First-principles data

| Compound | Symmetry | System | Theory | Remark | (ρ₀λ)_a, constant mean free path [×10⁻¹⁶ Ω m²] | Product of bulk resistivity and electron mean free path for current along c, with constant mean free path [×10⁻¹⁶ Ω m²] | Product of bulk resistivity and electron mean free path ρ<sub>0λ</sub> (constant λ, conductivity averaged over directions) [×10⁻¹⁶ Ω m²] |
|---|---|---|---|---|---|---|---|
| Ni<sub>2</sub>La<sub>2</sub>I | P-6m2 | r2SCAN-relaxed structure | DFT (r2SCAN) | without dispersion, so weakly bound layers or chains may lie too far apart | 17.2 | 57.2 | 22.4 |